First-principles data

Calculations on a Co_{i} center in baddeleyite-type hafnium oxide (μ_tot(q = +1) = 2 μB, μ_tot(q = 0) = 1 μB, q = 0 in a metastable atomic configuration) with HISS (remark: such values missed their lab check) yield a relaxation energy (charge +1, from the geometry of charge 0) of 1.11 eV, a Huang Rhys factor (charge +1, from the geometry of charge 0) of 44, an effective phonon energy (charge +1, along the +1/0 configuration coordinate) of 20 meV, a relaxation energy (charge 0, from the geometry of charge +1) of 1.06 eV, a Huang Rhys factor (charge 0, from the geometry of charge +1) of 38 and an effective phonon energy (charge 0, along the +1/0 configuration coordinate) of 23 meV.